DFT results

clean Mo(110), bis(tert-butylimido)bis(dimethylamido)molybdenum adsorbed on a full inhibitor layer of butylphosphonic acid (bound by BuPO3H2 → PC4H10O3* + ½ H2; 5.9 per nm²), surface cell area 1.54 nm²; optB88-vdW//r2SCAN+rVV10 (remark: not checked against measurements); molecular adsorption energy (negative if bound): -0.83 eV